Computed values

compound; case; functional; net spin moment [μ_B/atom]
manganese germanide Mn2Ge; slab cut parallel to the (10-10) plane, roughly 14 angstroms thick; DFT-HSE06; 2.36